Computed values

Cu₃Pt₂Ag₄ (Fmm2, no. 42); MACE-MPA-0 (machine-learned potential); shear modulus (VRH average) 36.60 GPa; modulus of elasticity (Hill average) 99.25 GPa; highest Γ-point phonon frequency of the simulation cell 172.2 cm⁻¹; alloy formation enthalpy from the I4/mmm parent compounds Pt₅Ag₄ and Cu₅Ag₄ -48.41 meV per atom; ν_VRH 0.356; polycrystalline longitudinal sound velocity 3.692 km/s
Ba6Au3Sb2As (Immm); DFT-PBEsol; shear modulus (VRH average) 20.28 GPa; modulus of elasticity (Hill average) 51.65 GPa; highest Γ-point phonon frequency of the simulation cell 120.1 cm⁻¹; alloy formation enthalpy from the Fm-3m parent compounds Ba₂AuSb and Ba₂AuAs -0.788 meV per atom; ν_VRH 0.273; polycrystalline longitudinal sound velocity 2.950 km/s
Au₈Ga₂Sb (C2/m, no. 12); PET-OMAD-S (machine-learned potential); shear modulus (VRH average) 12.74 GPa; modulus of elasticity (Hill average) 36.88 GPa; ν_VRH 0.448; polycrystalline longitudinal sound velocity 2.919 km/s; S-wave velocity of the polycrystalline material 0.900 km/s; Debye temperature derived from elastic moduli 117.3 K
Pt8In (I4/mmm); MACE-MPA-0 (machine-learned potential); shear modulus (VRH average) 53.40 GPa; modulus of elasticity (Hill average) 148.4 GPa; stiffness matrix element C11 310.5 GPa; stiffness matrix element C12 167.5 GPa; stiffness matrix element C13 196.8 GPa; stiffness matrix element C33 268.6 GPa
VMnCoSi (F-43m, no. 216); PET-OMat-S (machine-learned potential); shear modulus (VRH average) 74.74 GPa; modulus of elasticity (Hill average) 201.2 GPa; stiffness matrix element C11 269.6 GPa; stiffness matrix element C12 190.9 GPa; stiffness matrix element C44 114.7 GPa; ν_VRH 0.346
Sc₅Si₂Te₂ (Cmce, no. 64); PET-OMat-S (machine-learned potential); shear modulus (VRH average) 44.38 GPa; modulus of elasticity (Hill average) 109.8 GPa; ν_VRH 0.238; polycrystalline longitudinal sound velocity 5.293 km/s; S-wave velocity of the polycrystalline material 3.105 km/s; Debye temperature derived from elastic moduli 368.6 K
V₄Co₄Ni (I4/mmm, no. 139); PET-OMat-S (machine-learned potential); shear modulus (VRH average) 75.04 GPa; modulus of elasticity (Hill average) 201.3 GPa; stiffness matrix element C11 294.0 GPa; stiffness matrix element C12 156.0 GPa; stiffness matrix element C13 186.6 GPa; stiffness matrix element C33 253.6 GPa
Mg₂InN (P6₃/mmc, no. 194); PET-OMAD-S (machine-learned potential); shear modulus (VRH average) 31.27 GPa; modulus of elasticity (Hill average) 80.73 GPa; stiffness matrix element C11 163.2 GPa; stiffness matrix element C12 50.03 GPa; stiffness matrix element C13 17.28 GPa; stiffness matrix element C33 106.2 GPa
Cs₂LiAgBr₂Cl₂ (Pmm2, no. 25); DFT-PBEsol; shear modulus (VRH average) 5.43 GPa; modulus of elasticity (Hill average) 14.81 GPa; highest Γ-point phonon frequency of the simulation cell 342.1 cm⁻¹; median optical transition energy 8.407 eV; ν_VRH 0.365; polycrystalline longitudinal sound velocity 2.505 km/s
PbGeSe2 (Cm); r2SCAN+rVV10; shear modulus (VRH average) 15.63 GPa; modulus of elasticity (Hill average) 39.56 GPa; alloy formation enthalpy from the R-3m parent compounds GeSe and PbSe 44.47 meV per atom; ν_VRH 0.266
TaNbRu₃ (Cmcm, no. 63); MACE-MPA-0 (machine-learned potential); shear modulus (VRH average) 51.64 GPa; modulus of elasticity (Hill average) 143.2 GPa; highest Γ-point phonon frequency of the simulation cell 223.8 cm⁻¹; alloy formation enthalpy from the I4/mmm parent compounds Ta₂Ru₃ and Nb₂Ru₃ -4.616 meV per atom; ν_VRH 0.386; polycrystalline longitudinal sound velocity 4.806 km/s
Cs₂AsPS₆ (Imm2, no. 44); PET-MAD-S 1.6 (machine-learned potential); shear modulus (VRH average) 4.83 GPa; modulus of elasticity (Hill average) 12.40 GPa; highest Γ-point phonon frequency of the simulation cell 644.3 cm⁻¹; alloy formation enthalpy from the Immm parent compounds CsPS₃ and CsAsS₃ -0.688 meV per atom; ν_VRH 0.285; polycrystalline longitudinal sound velocity 2.329 km/s
In₅Ga₂N₇ (I-4m2, no. 119); PET-OMat-S (machine-learned potential); shear modulus (VRH average) 63.57 GPa; modulus of elasticity (Hill average) 163.9 GPa; stiffness matrix element C11 232.2 GPa; stiffness matrix element C12 50.69 GPa; stiffness matrix element C13 105.5 GPa; stiffness matrix element C33 180.6 GPa
Ru₃Pt₅Al₈ (Pm-3m, no. 221); DFT-PBEsol; shear modulus (VRH average) 48.23 GPa; modulus of elasticity (Hill average) 134.6 GPa; stiffness matrix element C11 228.6 GPa; stiffness matrix element C12 207.2 GPa; stiffness matrix element C44 114.7 GPa; alloy formation enthalpy from the Pm-3m parent compounds RuAl and PtAl -71.61 meV per atom
Ca2YAgSe4 (P2/m); DFT-HSE06; shear modulus (VRH average) 28.68 GPa; modulus of elasticity (Hill average) 73.61 GPa; ν_VRH 0.283; polycrystalline longitudinal sound velocity 4.404 km/s; S-wave velocity of the polycrystalline material 2.422 km/s; Debye temperature derived from elastic moduli 274.3 K
PbMn₂O₆ (P-31m, no. 162); CHGNet 0.3.0 (machine-learned potential) (remark: not the ground state); shear modulus (VRH average) 48.22 GPa; modulus of elasticity (Hill average) 128.2 GPa; stiffness matrix element C11 204.4 GPa; stiffness matrix element C12 105.8 GPa; stiffness matrix element C13 90.82 GPa; stiffness matrix element C33 157.4 GPa